DFT results

NbVMoSi2 (space group Cmmm, #65) by LDA (remark: doubtful: it includes the strain energy of another functional's geometry) => energy of mixing ΔE_mix (reference states: Nb2MoSi2 and V2MoSi2, both in space group P4/mbm) 17.17 meV atom⁻¹
NbV3Mo2Si4 (space group Amm2) by vdW-DF (remark: doubtful: it includes the strain energy of another functional's geometry) => energy of mixing ΔE_mix (reference states: Nb2MoSi2 and V2MoSi2, both in space group P4/mbm) 12.70 meV atom⁻¹